| crystal | system | functional | remark | mixing energy relative to isostructural Al₄TeSeS₂ and Ga₄TeSeS₂ sheets [meV/atom] |
|---|---|---|---|---|
| ordered Al₀.₃₇₅Ga₀.₆₂₅Te₀.₂₅Se₀.₂₅S₀.₅ | 2D sheet | DFT-PBEsol | doubtful: it includes the strain energy of another functional's geometry | 0.336 |
| AlGa7Te2Se2S4 | sheet | DFT-r2SCAN | - | 4.559 |